DFT results

(101)-oriented alpha-cristobalite SiO2 with a silanol number of 4.9 OH/nm2 (all single silanols), reaction B-O-H* + ZnEt2 → B-O-ZnEt* + C2H6 (next cycle's ligand exchange; following O-H* + BCl3 → O-BCl2* + HCl and then O-BCl2* + H2O → O-BCl(OH)* + HCl and then O-BCl(OH)* + H2O → O-B(OH)2* + HCl; the grafted B is bonded to one O of the surface), 1.63 nm² supercell by RPBE//r²SCAN+rVV10 (remark: not checked against measurements) → E_ads before reaction (negative = bound) 0.42 eV, E(separated products) − E(separated reactants) -0.79 eV, energy of the separated products relative to the separated reactants for the best site identified -0.73 eV, ΔE_rxn from separated reactants to products still adsorbed on the surface -0.64 eV, ΔE_des (gaseous product) -0.15 eV
Si(110), with one H on each top Si atom, etch step (*Si)(*SiH)2Si• + CH3F(g) → (*Si)(*SiH)2SiF + CH3(g) (the dangling bond taking F from CH3F), 1.25 nm² cell by HSE06-D3(BJ)//r²SCAN+rVV10 with a ωB97M-V cluster correction (remark: not checked against measurements) → E_ads of the reactant (negative if bound) -0.14 eV, E(separated products) − E(separated reactants) -0.93 eV, E(adsorbed products) − E(separated reactants) -1.06 eV, E_des of the gaseous product 0.13 eV
Ge(110), with one H on each top Ge atom, etch step (*Ge)(*GeH)GeI2 + HI(g) → (*Ge)GeI3 + *GeH2 (HI breaking the Ge-Ge chain bond; once the site has reacted with 1 HI), 1.36 nm² cell by rev-vdW-DF2//r²SCAN+rVV10 (remark: not checked against measurements) → E_ads of the reactant (negative if bound) -0.28 eV